Computed values

* clean TiN (100) facet, MoO2Cl2 adsorbed on a full inhibitor layer of acetic acid (bound by AcOH → C2H3O2* + ½ H2; 5.6 per nm²), 1.78 nm² cell: r2SCAN+rVV10 (remark: not checked against measurements; the adsorbed precursor is ionized, so this holds only at about one per cell) molecular adsorption energy (negative if bound) -0.81 eV
* W(110) (clean surface), tetrakis(dimethylamido)hafnium adsorbed on a full inhibitor layer of ethanol (bound by EtOH → C2H5O* + ½ H2; 6.7 per nm²), less one molecule per cell,, 1.48 nm² cell: r2SCAN+rVV10 (remark: not checked against measurements; the reference layer relaxed to a lower form) molecular adsorption energy (negative if bound) -0.71 eV
* Ru(0001) (clean surface), HfCl4 adsorbed on a full inhibitor layer of benzaldehyde (bound by benzaldehyde → C7H5O* + ½ H2; 2.5 per nm²), less one molecule per cell,, 1.57 nm² cell: rev-vdW-DF2//r2SCAN+rVV10 (remark: not checked against measurements) molecular adsorption energy (negative if bound) -1.28 eV
* amorphous HfO2 with 6.7 OH per nm², (cyclopentadienyl)tris(dimethylamido)hafnium adsorbed on a full inhibitor layer of ethanethiol (bound by EtSH + OH* → C2H5S* + H2O; 3.3 per nm²), less one molecule per cell,, 1.19 nm² cell: r2SCAN+rVV10 (remark: not checked against measurements; one patch of a glass that a learned potential made) molecular adsorption energy (negative if bound) -1.21 eV
* non-crystalline SiO2 with 4.1 surface OH groups per square nanometer, butanal adsorbed, 1.45 nm² cell: rev-vdW-DF2//r2SCAN+rVV10 (remark: not checked against measurements; one patch of a glass that a learned potential made; the slab has a lower form) molecular adsorption energy (negative if bound) -1.14 eV
* non-crystalline Al2O3 with 7.2 surface OH groups per square nanometer, tricarbonyl(cycloheptatriene)molybdenum adsorbed on a full inhibitor layer of aniline (bound by aniline + OH* → C6H6N* + H2O; 4.5 per nm²), less one molecule per cell,, 1.11 nm² cell: r2SCAN+rVV10 (remark: not checked against measurements; one patch of a glass that a learned potential made; the slab has a lower form) molecular adsorption energy (negative if bound) -0.72 eV
* amorphous Si3N4 with 4.3 NH2 and 4.3 NH per nm², tricarbonyl(trimethylenemethane)ruthenium adsorbed on a full inhibitor layer of acetic acid (bound by AcOH + NH2* → C2H3O2* + NH3; 4.3 per nm²), 1.16 nm² cell: optB88-vdW//r2SCAN+rVV10 (remark: not checked against measurements; one patch of a glass that a learned potential made; the slab has a lower form) molecular adsorption energy (negative if bound) -0.83 eV
* Mo(110) (clean surface), WF6 adsorbed, 1.12 nm² cell: RPBE//r2SCAN+rVV10 (remark: not checked against measurements; the adsorbed molecule has a nearly broken bond) molecular adsorption energy (negative if bound) -0.58 eV
* Pt(111) (clean surface), H2 adsorbed on a full inhibitor layer of (dimethylamino)trimethylsilane (bound by SiMe3(NMe2) → SiC5H14N* + ½ H2; 1.8 per nm²), 1.67 nm² cell: RPBE//r2SCAN+rVV10 (remark: r2SCAN+rVV10 missed its lab check on layers' densities and losses) molecular adsorption energy (negative if bound) 0.17 eV
* Cu(111) (clean surface), 1,3-diisopropylimidazol-2-ylidene adsorbed, 1.48 nm² cell: r2SCAN+rVV10 molecular adsorption energy (negative if bound) -2.29 eV
* bare NiSi(010), in the setting Pnma, whose b is the shortest axis, H2 adsorbed, 1.13 nm² cell: RPBE//r2SCAN+rVV10 (remark: not checked against measurements; the slab has a lower form) molecular adsorption energy (negative if bound) 0.02 eV
* non-crystalline TiO2 with 4.1 surface OH groups per square nanometer, TiCl4 adsorbed on a full inhibitor layer of butanethiol (bound by BuSH + OH* → C4H9S* + H2O; 2.7 per nm²), 1.46 nm² cell: optB88-vdW//r2SCAN+rVV10 (remark: not checked against measurements; one patch of a glass that a learned potential made) molecular adsorption energy (negative if bound) -1.50 eV
* NH2/H-terminated Si(100)-(2×1) (one of each per dimer, all NH2 on the same side of the dimer row), aniline adsorbed, 1.18 nm² cell: ωB97M-V//r2SCAN+rVV10 (remark: not checked against measurements) molecular adsorption energy (negative if bound) -0.68 eV
* m-ZrO2(-111) hydroxylated with 4.5 bridging OH nm⁻², butylphosphonic acid adsorbed, 1.33 nm² cell: ωB97M-V//r2SCAN+rVV10 (remark: not checked against measurements; includes a rearrangement of the surface) molecular adsorption energy (negative if bound) -2.45 eV